Cl atom transfer from adsorbed SiClF3 to the Si-terminated (112) surface of tetragonal MoSi2, leaving SiF3*
functional: optB88-vdW//rev-vdW-DF2
remark: not checked against measurements
reaction energy (each species adsorbed separately): -1.21 eV

Si(001)-2x1:H, reaction H(g) + H* → H2(g) (abstraction by a radical) at a surface Si atom, 2.36 nm² supercell
functional: ωB97M-V//r²SCAN+rVV10 with a CCSD(T) cluster correction
remark: not checked against measurements
reaction energy (from the separated reactants to the separated products): -1.04 eV
reaction energy (from the separated reactants to the adsorbed products, before desorption): -1.08 eV
desorption energy of the gaseous product: 0.03 eV